Calculations on BiAlO3 (space group Pcca) with r2SCAN yield a mean Bader atomic volume of bismuth of 18.5 Å³, a mean Bader atomic volume of aluminum of 3.6 Å³ and a mean Bader atomic volume of oxygen of 14.9 Å³.
Calculations on LaCo$_2$Al$_2$B (space group P4/mmm) with r2SCAN yield a mean Bader atomic volume of lanthanum of 21.8 Å³, a mean Bader atomic volume of cobalt of 17.3 Å³, a mean Bader atomic volume of aluminum of 12.7 Å³ and a mean Bader atomic volume of boron of 10.0 Å³.
Calculations on C$_{15}$H$_{17}$N$_5$S$_2$ (space group P$\bar{1}$) with r2SCAN+rVV10 yield a mean Bader atomic volume of carbon of 9.2 Å³, a mean Bader atomic volume of hydrogen of 6.3 Å³, a mean Bader atomic volume of nitrogen of 13.1 Å³ and a mean Bader atomic volume of sulfur of 29.3 Å³.
With r2SCAN+U+rVV10, we obtain for C14H28CoNa2O20 (space group P-1) a mean Bader atomic volume of sodium of 8.5 Å³, a mean Bader atomic volume of cobalt of 9.3 Å³, a mean Bader atomic volume of hydrogen of 2.5 Å³, a mean Bader atomic volume of carbon of 8.5 Å³ and a mean Bader atomic volume of oxygen of 17.0 Å³.
With r2SCAN, we obtain for ScPt$_2$In$_7$ (space group I4/mmm) a mean Bader atomic volume of scandium of 13.6 Å³, a mean Bader atomic volume of platinum of 25.2 Å³ and a mean Bader atomic volume of indium of 22.9 Å³.
Calculations on Sn6SbTe3S2 (space group C2/m) with r2SCAN+rVV10 yield a mean Bader atomic volume of tin of 24.4 Å³, a mean Bader atomic volume of antimony of 32.5 Å³, a mean Bader atomic volume of tellurium of 35.9 Å³ and a mean Bader atomic volume of sulfur of 27.1 Å³.
Calculations on TaRh$_3$Zn$_2$ (space group Cmmm) with r2SCAN yield a mean Bader atomic volume of tantalum of 12.2 Å³, a mean Bader atomic volume of rhodium of 16.9 Å³ and a mean Bader atomic volume of zinc of 11.1 Å³.
Calculations on CaSc$_5$Ga$_6$ (space group C2/m) with r2SCAN yield a mean Bader atomic volume of calcium of 13.4 Å³, a mean Bader atomic volume of scandium of 12.5 Å³ and a mean Bader atomic volume of gallium of 26.0 Å³.
With r2SCAN, we obtain for Zr2Ag (space group P4/nmm) a mean Bader atomic volume of zirconium of 21.1 Å³ and a mean Bader atomic volume of silver of 20.8 Å³.
Calculations on SrLaCuSe3 (space group Cmcm) with r2SCAN+rVV10 yield a mean Bader atomic volume of strontium of 19.8 Å³, a mean Bader atomic volume of lanthanum of 21.2 Å³, a mean Bader atomic volume of copper of 15.2 Å³ and a mean Bader atomic volume of selenium of 33.4 Å³.
With r2SCAN, we obtain for TaIr$_2$ (space group C2/m) a mean Bader atomic volume of tantalum of 11.8 Å³ and a mean Bader atomic volume of iridium of 17.1 Å³.
With r2SCAN, we obtain for ScCr2HfS6 (space group R3) a mean Bader atomic volume of scandium of 10.1 Å³, a mean Bader atomic volume of chromium of 10.5 Å³, a mean Bader atomic volume of hafnium of 12.2 Å³ and a mean Bader atomic volume of sulfur of 25.3 Å³.
Calculations on CaZn$_6$Ga$_2$ (space group P4/mmm) with r2SCAN yield a mean Bader atomic volume of calcium of 14.2 Å³, a mean Bader atomic volume of zinc of 15.7 Å³ and a mean Bader atomic volume of gallium of 21.0 Å³.
With r2SCAN, we obtain for SrIn2O4 (space group Pnma) a mean Bader atomic volume of strontium of 15.5 Å³, a mean Bader atomic volume of indium of 11.8 Å³ and a mean Bader atomic volume of oxygen of 13.5 Å³.
With r2SCAN+rVV10, we obtain for HfTeS4 (space group P2/m) a mean Bader atomic volume of hafnium of 12.4 Å³, a mean Bader atomic volume of tellurium of 18.9 Å³ and a mean Bader atomic volume of sulfur of 27.7 Å³.
With r2SCAN, we obtain for Zr2CoNi3Si4 (space group P-4m2) a mean Bader atomic volume of zirconium of 13.6 Å³, a mean Bader atomic volume of cobalt of 13.2 Å³, a mean Bader atomic volume of nickel of 14.3 Å³ and a mean Bader atomic volume of silicon of 12.9 Å³.
With r2SCAN, we obtain for HfZrTiNi$_2$Pd$_2$As$_4$ (space group Pm) a mean Bader atomic volume of hafnium of 13.6 Å³, a mean Bader atomic volume of zirconium of 13.7 Å³, a mean Bader atomic volume of titanium of 10.3 Å³, a mean Bader atomic volume of nickel of 13.2 Å³, a mean Bader atomic volume of palladium of 17.6 Å³ and a mean Bader atomic volume of arsenic of 20.4 Å³.
With r2SCAN, we obtain for Ca$_3$Ga$_2$Si$_3$ (space group Cmcm) a mean Bader atomic volume of calcium of 14.6 Å³, a mean Bader atomic volume of gallium of 24.0 Å³ and a mean Bader atomic volume of silicon of 28.2 Å³.
Calculations on PtAu$_6$Zn$_{10}$ (space group P$\bar{3}$1m) with r2SCAN yield a mean Bader atomic volume of platinum of 21.0 Å³, a mean Bader atomic volume of gold of 20.8 Å³ and a mean Bader atomic volume of zinc of 12.2 Å³.
With r2SCAN, we obtain for SrCu$_2$Au$_3$ (space group P6/mmm) a mean Bader atomic volume of strontium of 18.8 Å³, a mean Bader atomic volume of copper of 13.7 Å³ and a mean Bader atomic volume of gold of 22.8 Å³.
Calculations on VCu$_3$Au$_{12}$ (space group P4/mmm) with r2SCAN yield a mean Bader atomic volume of vanadium of 10.8 Å³, a mean Bader atomic volume of copper of 11.6 Å³ and a mean Bader atomic volume of gold of 18.0 Å³.
Calculations on CoPtSn$_4$ (space group R$\bar{3}$m) with r2SCAN yield a mean Bader atomic volume of cobalt of 15.1 Å³, a mean Bader atomic volume of platinum of 24.4 Å³ and a mean Bader atomic volume of tin of 21.5 Å³.
With r2SCAN, we obtain for NaAcNbN$_3$ (space group C2/c) a mean Bader atomic volume of sodium of 7.6 Å³, a mean Bader atomic volume of actinium of 23.0 Å³, a mean Bader atomic volume of niobium of 11.1 Å³ and a mean Bader atomic volume of nitrogen of 16.3 Å³.
With r2SCAN, we obtain for RuRh$_5$Pt$_6$ (space group Immm) a mean Bader atomic volume of ruthenium of 13.1 Å³, a mean Bader atomic volume of rhodium of 13.5 Å³ and a mean Bader atomic volume of platinum of 15.6 Å³.
With r2SCAN, we obtain for Ca2Ga7Al (space group P-4m2) a mean Bader atomic volume of calcium of 14.8 Å³, a mean Bader atomic volume of gallium of 22.1 Å³ and a mean Bader atomic volume of aluminum of 13.5 Å³.
With r2SCAN, we obtain for MgRuZn$_3$ (space group P2/m) a mean Bader atomic volume of magnesium of 5.4 Å³, a mean Bader atomic volume of ruthenium of 20.9 Å³ and a mean Bader atomic volume of zinc of 15.4 Å³.
With r2SCAN+U, we obtain for ordered Ba$_{4.5}$Ca$_{1.5}$La$_2$Fe$_4$O$_{15}$ (space group P1) a mean Bader atomic volume of barium of 23.4 Å³, a mean Bader atomic volume of calcium of 12.0 Å³, a mean Bader atomic volume of lanthanum of 17.3 Å³, a mean Bader atomic volume of iron of 9.1 Å³ and a mean Bader atomic volume of oxygen of 14.6 Å³.
With r2SCAN, we obtain for CaCo$_2$B$_2$ (space group I4/mmm) a mean Bader atomic volume of calcium of 12.9 Å³, a mean Bader atomic volume of cobalt of 12.2 Å³ and a mean Bader atomic volume of boron of 12.3 Å³.
Calculations on NiInGa$_2$ (space group Cmcm) with r2SCAN yield a mean Bader atomic volume of nickel of 14.3 Å³, a mean Bader atomic volume of indium of 18.6 Å³ and a mean Bader atomic volume of gallium of 16.1 Å³.
Calculations on ScV$_2$Fe$_9$ (space group R$\bar{3}$m) with r2SCAN yield a mean Bader atomic volume of scandium of 10.9 Å³, a mean Bader atomic volume of vanadium of 12.3 Å³ and a mean Bader atomic volume of iron of 13.8 Å³.
With r2SCAN, we obtain for LaNiSn$_3$ (space group Pmn2$_1$) a mean Bader atomic volume of lanthanum of 23.4 Å³, a mean Bader atomic volume of nickel of 16.4 Å³ and a mean Bader atomic volume of tin of 27.2 Å³.
With r2SCAN, we obtain for La2RhZn16 (space group R3m) a mean Bader atomic volume of lanthanum of 22.2 Å³, a mean Bader atomic volume of rhodium of 18.7 Å³ and a mean Bader atomic volume of zinc of 15.3 Å³.